{"compound": "a-InGaZnO4 (cooling rate 3 K/ps)", "system": "O atom (bonded to 2 In, 1 Ga and 1 Zn; 2.83 Å from the defect) at an O vacancy holding one H (charge +1; as H on metal; the missing O was bonded to 1 In and 2 Ga; nearest metals Ga at 1.5 Å, Ga at 2.0 Å, In at 2.5 Å, In at 3.2 Å and Ga at 3.6 Å)", "method": "DFT (r2SCAN)", "remark": "such values missed their lab check; a learned potential made the glass; includes a lasting rearrangement of the glass; the sign means little, as η is near 1", "quadrupole coupling C_Q of ¹⁷O [MHz]": 2.34, "field-gradient asymmetry η": 0.91}